Q: What does HSE06 on r²SCAN geometries give for an O atom (bonded to 2 In and 1 Zn at 1.86 to 2.15 Å) in InGaZnO4 in a low-density amorphous state at 5.53 g/cm³ (no defects, quench #5) (remark: such values missed their lab check; a learned potential made the glass)?
A: The quadrupole coupling C_Q of ¹⁷O is 5.15 MHz.